DFT results

Compound	Space group	Case	Method	Result
GaAl2Sb3	Cc	-	r2SCAN+rVV10 and r2SCAN	single-crystal elastic constant C46 -8.9 GPa
ordered inverse spinel TiMn2O4	-	temperature: 300 K	r2SCAN+U	phonon thermal conductivity (κ_ph) 7.1 W/mK; phonon thermal conductivity of the isotopically pure crystal 7.1 W/mK; κ_L at 100 nm grain size 3.8 W/mK; lattice thermal diffusivity 2.5 mm²/s; C_V/V 2.81 MJ/(m³ K); specific-heat-weighted anharmonic phonon linewidth in percent of frequency 3.1
tetragonal AlNi2Hf2Sb	I-42d	-	HSE06+SOC	number density of carriers of each sign without doping at 300 K 2.8e+14 cm^-3; number density of carriers of each sign without doping at 600 K 4e+17 cm^-3; number density of carriers of each sign without doping at 900 K 6.4e+18 cm^-3
MgIn2Te4	R-3m	at 300 K	r2SCAN+rVV10	a-axis lattice thermal conductivity of a single 100 nm grain 3.2 W/mK; κ_L ∥ b (within one 100 nm grain) 3.2 W/mK; phonon thermal conductivity in the c direction inside one 100 nm grain 0.52 W/mK